Simulation summary

Q: What does r2SCAN+rVV10 shifted to the HSE06 gap give for CNpO₅ (Imm2)?
A: The refractive index at 589 nm (along a) is 1.86, the refractive index at 589 nm (along b) is 1.87 and the refractive index at 589 nm (along c) is 1.76.

Q: What does DFT (r2SCAN) give for FeHf₂Rh (Fm3̄m)?
A: The interband ε2 (0.5 eV) is 54, the interband ε2 (0.75 eV) is 34, the interband ε2 (1 eV) is 24, the interband ε2 (1.25 eV) is 22, the interband ε2 (1.5 eV) is 23 and the interband ε2 (2 eV) is 23.

Task: estimate the r2SCAN+U result for CeMn₂O₅Ra (P4/mmm).
Answer: mean Bader charge (Ra) 1.59 e, mean Bader charge (Ce) 2.22 e, mean Bader charge (Mn) 1.54 e and mean Bader charge (O) -1.38 e

Q: What does DFT (r2SCAN) give for Cs2BeH4 (Pnma)?
A: The distance to the next valence band is 0.00 eV.

Q: What does r2SCAN+U give for NiO₆PbSr₃ (R3̄c)?
A: The largest spin moment within a sphere is 1.66 μB and the best other order less best altermagnet is -0.3 meV per magnetic atom.

Task: estimate the DFT (r2SCAN) result for BaO₁₂Pd₃Rh₄ (Im3̄).
Answer: elastic constant (C11) 346 GPa, elastic constant (C12) 167 GPa and elastic constant (C44) 80.3 GPa

Task: estimate the DFT (r2SCAN) result for Cu₂SSe₃SnZn (Cm).
Answer: sunlight absorbed by an opaque piece 72 %, daylight through a 10 nm film 62 %, width of hyperbolic range 0.00 eV and mean interband ε2 from 800 to 2500 nm 4.4

Q: What does DFT (r2SCAN) give for Au₂BiY₅ (I4/mcm)?
A: The absorption of a small sphere in water (400 to 700 nm) is 22 μm²/μm³ and the absorption of a small sphere in water (700 to 1350 nm) is 6.9 μm²/μm³.

Q: What does r2SCAN+U shifted to the HSE06 gap give for Ba₄CeO₁₂V₃ (Im3̄m)?
A: The direct absorption at 589 nm is 0.00 per μm and the efficiency of an ideal solar cell 0.5 μm thick by direct absorption is 13.1 %.

Q: What does DFT (r2SCAN) give for F₇KRb₂Zn₂ (I4/mmm)?
A: The field gradient Vzz (Rb) is -0.199 ×10²¹ V/m², the field gradient's asymmetry (Rb) is 0.00, the quadrupole coupling size (Rb) is 0.643 MHz, the highest NQR line (Rb) is 0.322 MHz, the field gradient Vzz (K) is 0.129 ×10²¹ V/m² and the field gradient's asymmetry (K) is 0.00.

Task: estimate the DFT (r2SCAN) result for GeTi₃ (Cmcm).
Answer: field gradient Vzz (Ge) -2.86 ×10²¹ V/m², field gradient's asymmetry (Ge) 0.67, quadrupole coupling size (Ge) 13.5 MHz and highest NQR line (Ge) 2.17 MHz

Task: estimate the DFT (r2SCAN) result for AgGaSn (P4/nmm).
Answer: field gradient Vzz (Sn) -5.27 ×10²¹ V/m² and field gradient's asymmetry (Sn) 0.00